Simulation summary

Task: estimate the r2SCAN meta-GGA result for the (0001) surface of OsGaAl (No. 151).
Answer: surface energy 1.96 J/m2

Task: estimate the Boltzmann equation in PET-OMat, on a structure that the potential relaxed and DFT didn't result for NiGaAlO4 (No. 74) (temperature: 300).
Answer: mean lattice thermal conductivity at 300 K by the Boltzmann equation in a learned potential 33.12 W/(m K), lattice thermal conductivity in its best direction at 300 K by the Boltzmann equation in a learned potential 34.70 W/(m K), lattice thermal conductivity in its worst direction at 300 K by the Boltzmann equation in a learned potential 31.07 W/(m K), ratio of the best direction's lattice thermal conductivity to the worst's at 300 K by the Boltzmann equation in a learned potential 1.12, mean lattice thermal conductivity with one isotope of each element at 300 K by the Boltzmann equation in a learned potential 33.80 W/(m K) and mean width of the phonons, as a share of their frequency, at 300 K by the Boltzmann equation in a learned potential 0.81 %

Task: estimate the r2SCAN meta-GGA result for KSr3Ti2Ta2O12 (No. 123).
Answer: calculated band gap 0.00 eV

Q: What does r2SCAN meta-GGA give for CoTaO4 (No. 113) (temperature: 300)?
A: The lattice thermal conductivity in its best direction at 300 K by the Boltzmann equation in r2SCAN is 19.00 W/(m K), the mean lattice thermal conductivity with one isotope of each element at 300 K by the Boltzmann equation in r2SCAN is 18.38 W/(m K), the share of the heat-carrying phonons' scattering that is by four-phonon collisions at 300 K by the Boltzmann equation in r2SCAN is 3.2 %, the free path beyond which half of the heat is carried at 300 K by the Boltzmann equation in r2SCAN is 76.1 nm, the lattice thermal conductivity along a at 300 K by the Boltzmann equation in r2SCAN is 19.00 W/(m K) and the lattice thermal conductivity along b at 300 K by the Boltzmann equation in r2SCAN is 19.00 W/(m K).

Q: What does SCAN give for TiTaO2 (No. 166)?
A: The net moment is 0.00 μB/atom.

Q: What does r2SCAN meta-GGA give for TaVWRe (No. 216)?
A: The volume is 15.3 Å³/atom.

Task: estimate the HSE06 hybrid DFT result for Ru2TaIn (No. 225).
Answer: calculated band gap 0.40 eV

Task: estimate the Boltzmann equation in PET-MAD, on a structure that the potential relaxed and DFT didn't result for MgTiSb2O8 (No. 3) (temperature: 300, grain: 20).
Answer: share of the lattice thermal conductivity that is tunnelling between modes at 300 K by the Boltzmann equation in a learned potential 2.66 %, share of the heat-carrying phonons' scattering that is by four-phonon collisions at 300 K by the Boltzmann equation in a learned potential 2.3 %, free path beyond which half of the heat is carried at 300 K by the Boltzmann equation in a learned potential 60.2 nm, lattice thermal conductivity along a at 300 K by the Boltzmann equation in a learned potential 11.60 W/(m K), lattice thermal conductivity along b at 300 K by the Boltzmann equation in a learned potential 10.44 W/(m K) and lattice thermal conductivity along c at 300 K by the Boltzmann equation in a learned potential 13.60 W/(m K)

Q: What does Meep, on r²SCAN+rVV10 with the gap of HSE06 give for Ag3Ru4Te8SBr (P21)?
A: The wire-grid extinction ratio at 365 nm is 51.0 dB and the wire-grid transmittance at 365 nm is 59 %.

Task: estimate the r²SCAN+rVV10 result for the (110) surface of KBaHfWO6 (F-43m).
Answer: surface energy 1.80 J/m2

Q: What does r²SCAN+U give for Mn2InO5 (No. 55)?
A: The free path beyond which half of the heat is carried at 300 K by the Boltzmann equation in r2SCAN+U is 21.6 nm and the share of the heat-carrying phonons' scattering that is by four-phonon collisions at 300 K by the Boltzmann equation in r2SCAN+U is 7.4 %.

Q: What does r2SCAN meta-GGA give for BaRu4O8 (No. 87)?
A: The energy of formation is -1.44 eV/atom.